Calculated properties

Task: estimate the PBE+U result for Li4BaEu2Pb8 in C2/m.
Answer: maximum atom-resolved spin moment 6.760 μ_B

Task: estimate the HSE06@PBE result for ordered InGa0.5Al0.5O3 in R3 (under uniaxial strain of +2% in the [0001] direction, other dimensions fixed).
Answer: calculated minimum direct band gap 3.718 eV

Task: estimate the MACE-MPA-0 (machine-learned potential) result for ordered InSb0.5As0.5 in P-4m2 (uniaxial [001] strain of +1.5%) (remark: without LO-TO splitting).
Answer: highest optical phonon frequency at Γ 197 cm^-1

Task: estimate the PET-OMAD-S (machine-learned potential) result for MoV4Nb in F-43m (remark: without LO-TO splitting).
Answer: highest optical phonon frequency at Γ 405 cm^-1